DFT results

crystal, system, method, remark, ν̃_harm of the band's lowest-wavenumber component [cm⁻¹], ν̃_harm of the band's highest-wavenumber component [cm⁻¹]
α-cristobalite SiO₂(101) slab bearing 4.9 single silanols (≡Si-OH) per square nanometer of surface, "band of the Si-O stretch of OH bonded to Si (mixed with the bend of OH bonded to Si; motion of the slab's own bonds; 4 modes per cell) at the reacting site before the step O-H* + GaMe3 → O-GaMe2* + CH4, 1.6 nm² cell", r²SCAN+rVV10, such values missed their lab check in r2SCAN+rVV10, 891, 952
otherwise H-covered Si(110), "band of the antisymmetric C-H stretch of CH3 bonded to Si (2 modes per cell) at the reacting site after the step SiH3CH3(g) → SiH2CH3* + H* (at two bonded surface atoms (bare Si and bare Si)), 1.3 nm² cell", r²SCAN+rVV10, the product may have lower forms, 3107, 3111